First-principles data

When Au3Sn2Sb2 [C2/m, No. 12] is calculated with DFT (PBEsol), the bulk modulus is 80 GPa.
When Ta substituting for Hf (15-fold site) in Hf3AlN [Cmcm] (1 in 18) is calculated with r2SCAN+SOC (remark: doubtful: it includes the strain energy of another functional's geometry), the substitution energy is 0.57 eV.
We ran DFT (r2SCAN) on the (110) surface plane of Ga7Al3 [C2/m, No. 12] (15.3 Å film) and found that its workfunction is 4.35 eV.
When palladium substituting for nickel in Ir2NiCu2Al3 [Cmm2, No. 35] (1 in 4) is calculated with r2SCAN+rVV10 (remark: doubtful: it includes the strain energy of another functional's geometry), the substitution energy is -0.21 eV.
We ran r2SCAN+rVV10 on the (100) surface plane of CaRuSn [P4/nmm, No. 129] (11.3 Å film) and found that its electronic DOS in a window of about ±0.2 eV centered on the Fermi energy is 0.546 states/eV per atom.
We ran DFT (r2SCAN) on the (101) surface of LaRhAsF [P4/nmm] (3.6 Å film) and found that its surface energy is 0.91 J/m².
We ran MEAM (force field) on Mn2Fe2Co3 [I4/mmm, No. 139] (remark: without LO-TO splitting) and found that its highest-frequency Γ mode without LO–TO splitting is 266 cm^-1.
When La2Rh3AuSb4 [P-4m2, No. 115] is calculated with DFT (r2SCAN), the a is 4.635 Å and the c is 10.43 Å.
We ran hybrid DFT (HSE06) on BaSrPd2Ga2 [P-3m1, No. 164] and found that its electronic DOS in a window of about ±0.4 eV centered on the Fermi energy is 0.600 states/eV per atom.
We ran DFT (r2SCAN) on Rb2UO4 [I4/mmm] and found that its mean atomic volume is 18.9 A^3/atom.
When tellurium substituting for iodine in Mo3S3I [R-3, No. 148] (1 in 4) is calculated with hybrid DFT (HSE06), the substitution energy is 0.70 eV.
When B substituting for N in V4In2CN [P-3m1] (1 in 4) is calculated with DFT (r2SCAN), the a is 3.009 Å, the c is 13.47 Å, the avg. dopant–NN distance (6 neighbors) is 2.067 Å and the ΔV/V (per-atom volumes) is 0.601 %.
We ran hybrid DFT (HSE06) on sulfur substituting for antimony (site 1 of 7) in In7GaAsSb7 [Cm, No. 8] (1 in 21) and found that its calculated HOMO-LUMO energy gap ΔEHL is 0.000 eV.
We ran DFT (r2SCAN) on arsenic substituting for sulfur (site 1 of 2) in Cs2Ni3S4 [P63/mmc, No. 194] (1 in 16) and found that its a is 5.851 Å, its c is 15.34 Å, its avg. dopant–NN distance (3 neighbors) is 2.317 Å and its ΔV/V (per-atom volumes) is 0.723 %.
We ran OFR2 on Ag6InSb [Pmm2] and found that its electronic DOS in a window of about ±0.4 eV centered on the Fermi energy is 0.282 states/eV per atom.
When bismuth substituting for tin (site 2 of 4) in SnGe2 [Pmm2, No. 25] (1 in 8) is calculated with optB88-vdW (remark: doubtful: it includes the strain energy of another functional's geometry), the substitution energy is 0.61 eV.
We ran DFT (PBEsol) on strontium orthovanadate (Sr3V2O8) [R-3m, No. 166] and found that its formation energy per atom is -2.95 eV per atom.
When a neutral Xe interstitial in LaOs2B2 [Fddd] (30-atom cell) is calculated with hybrid DFT (HSE06), the electronic DOS in a window of about ±0.4 eV centered on the Fermi energy is 0.217 states/eV per atom.
We ran r2SCAN+D3(BJ) on neutral copper at an interstitial site in NbTeBr3 [P2/c, No. 13] (40-atom cell) and found that its total magnetic moment per cell is 1 Bohr magnetons and its maximum atom-resolved spin moment is 0.670 Bohr magnetons.
When palladium substituting for platinum (site 1 of 5) in Pt12InSn3 [P4/mmm, No. 123] (1 in 24) is calculated with r2SCAN+rVV10, the electronic DOS in a window of about ±0.4 eV centered on the Fermi energy is 0.409 states/eV per atom.
We ran DFT (PBEsol) on Mn substituting for V (site 3 of 3) in V5S8 [C2/m] (1 in 10) and found that its substitution energy is 1.05 eV.
We ran DFT (PBEsol) on Pb3Se2S [Cmcm, No. 63] and found that its mean atomic volume is 27.8 A^3/atom.
We ran WC on neutral oxygen at an interstitial site in Mo2Rh5Co [Amm2, No. 38] (32-atom cell, from the pure elements) (remark: doubtful: it includes the strain energy of another functional's geometry) and found that its energy of formation is 0.09 eV.
We ran DFT (PBEsol) on Pd3In [P63/mmc] and found that its stiffness matrix element C33 is 281.0 GPa, its stiffness matrix element C44 is 40.87 GPa, its Poisson's ratio (Hill) is 0.383, its aggregate compressional wave velocity VP is 4.477 km s⁻¹, its polycrystalline transverse sound velocity is 1.951 km s⁻¹ and its Debye temperature from elastic constants is 262.1 K.